First-principles data

According to r²SCAN, substitutional aluminum on the gallium site in gallium antimonide (charge-neutral) has a distance of the aluminum atom from its nominal lattice position of 0.00 angstrom.